rhombohedral Si2C3 (R3m, No. 160), at a pressure of 2 GPa | r2SCAN | volume per atom: 9.3 Å^3/atom
orthorhombic Ta3W3Ti2 (Immm, No. 71), at a pressure of 4 GPa | r2SCAN | volume per atom: 16.5 Å^3/atom